We ran GGA-PBEsol on BeCuAs (R-3m) and found that its formation energy is 0.01 eV per atom.

We ran GGA-PBEsol on Be$_2$Zn (Fd-3m) and found that its formation energy is 0.05 eV per atom.

We ran r²SCAN on Zn$_2$GeSe$_4$ (I-42m) and found that its formation energy is -0.61 eV per atom.

When ordered In$_{0.6}$Ga$_{0.4}$As$_{0.2}$P$_{0.8}$ (R3m) is calculated with WC (remark: doubtful: it includes the strain energy of another functional's geometry), the formation energy is -0.23 eV per atom.

We ran optB86b-vdW on Ni5AlAs (P4/mmm) and found that its formation energy is -0.38 eV per atom.

We ran HSE on BaNi$_2$Sn$_2$O$_7$ (I4/mmm) (remark: not the ground state) and found that its formation energy is -1.80 eV per atom.

When Ru3Rh2Al5 (P2/m) is calculated with BEEF-vdW, the formation energy is -0.87 eV per atom.

When MoPtCu (P-6m2) is calculated with BLYP, the formation energy is -0.09 eV per atom.